Calculated properties

* Ni6GaSi (P4/mmm), Pt substitutional on Ni (Pt_Ni) (next to 8 Ni and 4 Si), doped with 16.7% platinum: RPBE net spin moment of the cell 0.992 μB, largest spin moment on one atom 0.203 μB
* SnSTe (P3m1), Sb substitutional on Te (Sb_Te) (site 2 of 2), on 1 of 8 sublattice sites: r²SCAN+D3(BJ) density of states within about 0.4 eV of the Fermi level 0.394 states/eV per atom
* Cu, substitutional Ag atom (Ag_Cu), on 1 of 27 sublattice sites: rVV10 (remark: doubtful: it includes the strain energy of another functional's geometry) substitution energy 0.57 eV
* G-phase Ti6Ni16Ge7: r2SCAN meta-GGA (remark: doubtful: it includes the strain energy of another functional's geometry) formation energy -0.50 eV/atom
* Pb2ZrSnO6 (Pmm2): DFT (PBEsol) volume 14.1 Å³/atom
* W2MoN3 (P-62m): DFT (PBE) volume 10.3 Å³/atom
* ordered W0.5Mo0.5SSe (P-6m2), Sb substitutional on W (Sb_W), on 1 of 4 sublattice sites: PBE+D3(BJ) substitution energy 4.70 eV
* BaNiS2 (1 0 0) (P4/nmm), film 4.4 angstroms in thickness: DFT (PBE) work function 3.71 eV
* MoTe2, ultrathin sheet: HSE06 hybrid DFT ionization potential 5.24 eV
* BaBiO2Br (1 0 0) (I4mm), film 8.1 angstroms in thickness: PBE+D3(BJ) electron affinity 2.92 eV
* GaAlN2 (Pmc21), (010) surface, 16.3 Å film: PBE0@PBE ionization potential 7.11 eV
* AgSO3F (C2/m), ultrathin sheet, 1L nanosheet: PBE+D3(BJ) mean distance to the nearest neighbour 1.613 Å, height between the outermost atoms 6.730 Å, lattice constant a 6.710 Å, lattice constant b 9.459 Å
* Ta2NbVO10 (Pm), N substitutional on O (N_O) (site 9 of 10), doped with 10% nitrogen: DFT (PBE) (remark: doubtful: the moment doesn't fit the electron count, so bands are partly filled on this k-mesh) theoretical widest gap near the Fermi level 0.333 eV, theoretical gap between filled and empty levels 0.000 eV
* Hf2ZrSnSe8, ultrathin sheet: r2SCAN meta-GGA work function 5.98 eV
* GaBSb2 (P3m1): optB88-vdW density of states within about 0.2 eV of the Fermi level 0.090 states/eV per atom
* Cd3Hg3Se2Te4 (P3m1), Ga substitutional on Cd (Ga_Cd) (next to 3 Se and 1 Te), on 1 of 9 sublattice sites: DFT (PBEsol) (remark: doubtful: the moment doesn't fit the electron count, so bands are partly filled on this k-mesh) net spin moment of the cell 0.555 μB, largest spin moment on one atom 0.087 μB